First-principles data

According to PBEsol, SnSi3CGe3 in Pmm2 has a lattice constant a of 3.833 Å, a lattice constant b of 7.563 Å, a lattice constant c of 5.409 Å, a density of 4.584 g/cm³ and a mean distance to the nearest neighbour of 2.175 Å. At the PBE level, PrNi₁₂C₆ in R-3m shows a lattice constant a of 9.365 Å and a lattice constant c of 7.468 Å. At the PBEsol level, Ga₂Al₂GeO₈ in C2/m shows a lattice constant a of 11.93 Å, a lattice constant b of 2.955 Å, a lattice constant c of 9.296 Å, a density of 4.873 g/cm³, a mean distance to the nearest neighbour of 1.847 Å and a β of the conventional cell of 124.9 °. According to PBEsol, SrCd3F8 in Pm-3m (at 4 GPa) has a lattice constant a of 5.422 Å, a density of 6.008 g/cm³, a mean distance to the nearest neighbour of 2.335 Å, a shortest distance from F to its first shell of neighbours of 2.328 Å, a longest distance from F to its first shell of neighbours of 2.784 Å and a change in volume of -3.629 %.